HfMgZn2 in Fm-3m / GGA-PBEsol / theoretical bandgap: 0.0 eV